{"compound": "Na2Te2AsPO10", "space_group": "P1", "method": "PBEsol", "median photon energy of the optical transitions [eV]": 7.395, "mixing enthalpy with respect to P-1 NaTePO5 and P-1 NaTeAsO5 [meV per atom]": 4.108}
{"compound": "In5GaP2As4", "space_group": "P3m1", "system": "neutral arsenic-on-phosphorus antisite defect (next to 3 Ga and 1 In), 48-atom cell, from the pure elements", "method": "PBEsol", "energy of formation [eV]": -0.11}
{"compound": "Mn2Rh3Sb", "space_group": "P-3m1", "method": "PBEsol", "lattice parameter a [Å]": 4.341, "c lattice constant [Å]": 5.359, "ρ_calc [g cm⁻³]": 10.26, "average nearest-neighbor distance [Å]": 2.618, "shortest nearest-neighbor distance [Å]": 2.599}
{"compound": "PdAuAg", "system": "thin film exposing the (100) face, about 9 Å thick (on the ordered crystal's own axes), with Mg for the outermost Ag", "method": "PBEsol", "average nearest-neighbor distance [Å]": 2.753, "vertical distance between the top and bottom atoms [Å]": 7.171, "substituent–host nearest-neighbor distance in the film [Å]": 2.716}
{"compound": "Ir4Ni2Pd3", "space_group": "Immm", "method": "PET-OMat-S (machine-learned potential)", "volume [Å³ per atom]": 14.0}
{"compound": "Si3GeS4", "space_group": "Cm", "method": "HISS", "electron effective mass m* [m0]": 0.30}
{"compound": "Na3LiH4Se4", "space_group": "P2", "method": "HSE06", "K_0 [GPa]": 13}
{"compound": "Hf3Pd4Bi2Sb2", "space_group": "Fmm2", "system": "vanadium at the hafnium position (site 2 of 2), 1 in 9", "method": "r²SCAN+D3(BJ)-ATM", "remark": "doubtful: it includes the strain energy of another functional's geometry", "substitution energy [eV]": 2.03}